DFT results

According to vdW-DF3-opt2, hexagonal Rb$_{2}$NaP [P6$_{3}$/mmc] (remark: doubtful: the gap is so narrow that the bands may be inverted) has a direction-averaged hole mass m$_{h}$ (harmonic mean) of 1.036 m_0. According to MACE-MPA-0 (machine-learned potential), tetragonal LaIrCoSi$_{2}$ [I-4m2] has a minimum optical phonon frequency ω$_{min}$ at the Γ point (imaginary modes negative) of 108.2 cm⁻¹. At the HSE06 hybrid DFT level, Pb2HfNbO6 [I4mm, #107] (remark: doubtful: it includes the strain energy of another functional's geometry) shows a formation energy of -2.22 eV per atom. At the r2SCAN meta-GGA level, orthorhombic HfZr$_{2}$N [Immm] ((001)-plane biaxial strain: +1.5%) shows an a-axis lattice constant of 3.403 Å, a lattice constant b of 4.435 Å, a length of lattice vector c of 9.787 Å, a volumetric mass density of 8.431 g cm⁻³, an average nearest-neighbour interatomic distance of 2.248 Å and a d$_{min}$(Zr–first shell) of 2.278 Å. At the r2SCAN meta-GGA level, Mg2ZnCoF8 [P-1] (+3.38% shear strain between [100] and [001]) shows a maximum spin magnetic moment on a single atom of 2.765 μ_B, a strain energy of 3.257 meV per atom and a shear stress σ$_{s}$ of 2.746 GPa. At the DFT (PBEsol) level, tetragonal YGaPbSi [P4/mmm] (remark: without LO-TO splitting) shows a highest-frequency Γ mode without LO–TO splitting of 289 cm⁻¹. According to revTPSS, cubic MnCu$_{3}$ [Pm-3m] (remark: not the ground state) has a density of states N(E) averaged over approximately E$_{F}$ ± 0.2 eV of 0.621 states/eV per atom, an average v$_{F}$ of 3.887 10⁵ m/s, a spin polarization P close to the Fermi level of -57.99 % and a maximum spin magnetic moment on a single atom of 3.640 μ_B. According to r2SCAN meta-GGA, SrCaNI [P-3m1] has an electron effective mass m* of 0.70 m_0. At the B3PW91 level, monoclinic NaInCr$_{2}$O$_{8}$ [C2/m] shows a computed lowest direct bandgap of 4.257 eV. At the SevenNet-l3i5 (machine-learned potential) level, orthorhombic TaCoNi$_{2}$ [Amm2] shows a volume per atom of 12.1 Å³ per atom. At the OFR2 level, cubic TaW$_{2}$Cu [Fm-3m] shows a formation energy of 0.44 eV per atom. According to HSE06 hybrid DFT, tetragonal AlB$_{4}$N$_{5}$ [I-4] (under uniaxial strain of -1.5% in the [001] direction) has an a-axis lattice constant of 5.944 Å, a length of lattice vector c of 3.722 Å, a volumetric mass density of 3.542 g cm⁻³, an average nearest-neighbour interatomic distance of 1.589 Å, a d$_{min}$(N–first shell) of 1.560 Å and a largest N–ligand distance in the first coordination shell of 1.608 Å. At the DFT (PBEsol) level, tetragonal Cs$_{2}$MnF$_{2}$Br$_{4}$ [I4/mmm] (remark: doubtful) shows a direction-averaged hole mass m$_{h}$ (harmonic mean) of 0.969 m_0. At the SevenNet-l3i5 (machine-learned potential) level, orthorhombic Cd$_{2}$Pb$_{3}$Sn$_{3}$S$_{8}$ [Pmm2] (+1.5% axial strain along [100] at fixed cross-section) shows a strain energy of 1.245 meV per atom and an axial stress under uniaxial loading (tensile positive) of 1.061 GPa. According to PET-OMAD-S (machine-learned potential), monoclinic Ti$_{3}$Se$_{4}$Te$_{2}$ [C2/m] (remark: doubtful: it includes the strain energy of another functional's geometry) has a formation energy of -1.00 eV per atom. At the DFT (PBEsol) level, orthorhombic Y$_{3}$In$_{3}$Si [Imm2] (same cell size and shape as La$_{3}$In$_{3}$Si) shows an average nearest-neighbour interatomic distance of 2.943 Å and a d$_{avg}$ (Y site to first-shell neighbours) of 3.370 Å. At the r2SCAN+D3(BJ) level, C2H6Cl5SeTa [Cmc21] (-2% biaxial strain in the (001) plane) shows a volume per atom of 16.8 Å³ per atom. At the DFT (PBEsol) level, Na2Ga2SeTe3 [Fmm2] shows a computed lowest direct bandgap of 0.530 eV. According to MACE-MPA-0 (machine-learned potential), Y2Pt3PdGa2 [P3m1] has a formation energy of -1.05 eV per atom. At the r2SCAN+rVV10 level, tetragonal ScPt$_{3}$Ge [P4mm] shows a density of states N(E) averaged over approximately E$_{F}$ ± 0.2 eV of 0.361 states/eV per atom. At the WC level, cubic Ni$_{3}$AuC [Pm-3m] shows a magnetic moment of 0.00 Bohr magnetons per atom. According to DFT (PBEsol), tetragonal CrFe$_{2}$Pt [I-4m2] (remark: doubtful) has an orbital part of the moment on the most strongly magnetic element of 0.067 μ_B, a VRH shear modulus G of 120.0 GPa, an E$_{VRH}$ of 299.0 GPa, a stiffness matrix element C11 of 296.7 GPa, a stiffness matrix element C12 of 157.2 GPa and a stiffness matrix element C13 of 136.1 GPa. At the PET-OMat-S (machine-learned potential) level, triclinic Al$_{5}$GaAs$_{5}$Se [P1] (remark: without LO-TO splitting) shows a highest-frequency Γ mode without LO–TO splitting of 290 cm⁻¹. At the HSE06 hybrid DFT level, tetragonal RhPdP [P4/nmm] shows a B$_{0}$ of 191 GPa. At the DFT (PBEsol) level, monoclinic Ti$_{6}$AlGa$_{2}$N$_{3}$ [C2/m] shows a density of states N(E) averaged over approximately E$_{F}$ ± 0.4 eV of 0.458 states/eV per atom, a VRH shear modulus G of 105.7 GPa, an E$_{VRH}$ of 261.2 GPa, a Poisson's ratio from the Hill-averaged bulk and shear moduli of 0.236, a v$_{L}$ (polycrystal) of 7.549 km/s and a speed of sound (shear waves, polycrystal) of 4.438 km/s. At the DFT (PBEsol) level, monoclinic NaSbSe$_{2}$ [C2/c] shows a VRH shear modulus G of 16.43 GPa, an E$_{VRH}$ of 40.34 GPa, a Poisson's ratio from the Hill-averaged bulk and shear moduli of 0.228, a v$_{L}$ (polycrystal) of 3.083 km/s, a speed of sound (shear waves, polycrystal) of 1.830 km/s and a Θ$_{D}$ (elastic) of 204.7 K. At the r2SCAN meta-GGA level, a 2D sheet of Au$_{3}$Ga$_{3}$Se$_{4}$Te$_{2}$ (same cell size and shape as In$_{3}$Ga$_{3}$Se$_{4}$Te$_{2}$) shows a density of states N(E) averaged over approximately E$_{F}$ ± 0.2 eV of 0.263 states/eV per atom. According to r2SCAN meta-GGA, monoclinic ZrSnS$_{2}$Se$_{2}$ [Cm] ((010)-plane biaxial strain: -3%) has a strain energy of 12.73 meV per atom and a mean in-plane stress σ$_{∥}$ (positive = tensile) of -2.646 GPa. At the r2SCAN meta-GGA level, Y2FeCoGe4 [P1, #1] shows a density of states N(E) averaged over approximately E$_{F}$ ± 0.4 eV of 0.513 states/eV per atom. At the DFT-LDA level, orthorhombic Ni$_{3}$Ag [Pmm2] shows a magnetic moment of 0.36 Bohr magnetons per atom. At the DFT (PBEsol) level, tetragonal Cs$_{2}$NaSbO$_{4}$ [I-4] (0.5 GPa) shows a computed energy gap of 2.75 eV. At the N12 level, tetragonal MnGe$_{4}$Se$_{5}$ [I4] (remark: not the ground state) shows a volume per atom of 21.6 Å³ per atom.